First-principles data

LAK on r²SCAN geometries run on amorphous In-Ga-Zn oxide (In:Ga:Zn = 1:4:1), Zn atom (bonded to 4 O; 3.88 Å from the defect) at an O vacancy holding one H (charge +1; as H on metal; the missing O was bonded to 1 In and 2 Ga; nearest metals Ga at 2.1 Å, In at 2.5 Å, Ga at 2.6 Å, Ga at 3.2 Å and Ga at 3.4 Å) (remark: such values missed their lab check; a learned potential made the glass) finished: C_Q(⁶⁷Zn) = 29.2 MHz
HSE06 on r²SCAN geometries run on a-Ga-Zn-O (cation ratio Ga:Zn = 1:2), Zn atom (bonded to 4 O; 3.47 Å from the defect) at an O vacancy holding one H (charge -1; as H on metal; the missing O was bonded to 1 Ga and 3 Zn; nearest metals Ga at 1.8 Å, Zn at 2.1 Å, Zn at 2.2 Å, Zn at 2.8 Å and Zn at 3.2 Å) (remark: such values missed their lab check; a learned potential made the glass; metals trap two of the electrons, and in HSE06 such forms are almost never as stable as charge +1) finished: C_Q(⁶⁷Zn) = 34.4 MHz
r²SCAN run on a-In-Zn-O (cation ratio In:Zn = 1:1), Zn atom (bonded to 4 O; 3.32 Å from the defect) at an O vacancy holding one H (charge +1; as H on metal; the missing O was bonded to 3 In and 1 Zn; nearest metals Zn at 1.8 Å, In at 2.2 Å, In at 2.3 Å, In at 2.8 Å and In at 2.9 Å) (remark: such values missed their lab check; a learned potential made the glass; the sign means little, as η is near 1) finished: C_Q(⁶⁷Zn) = -17.1 MHz, ηQ = 0.93
LAK on r²SCAN geometries run on a-In-Zn-O (cation ratio In:Zn = 1:3), Zn atom (bonded to 3 O and 1 H; to 3 O without the defect; 1.66 Å from the defect) at interstitial H (charge -1; as H on metal; nearest metals Zn at 1.6 Å, Zn at 1.7 Å, Zn at 2.0 Å, Zn at 2.6 Å and Zn at 3.4 Å) (remark: such values missed their lab check; a learned potential made the glass; usually not the lowest form at this charge) finished: C_Q(⁶⁷Zn) = 13.2 MHz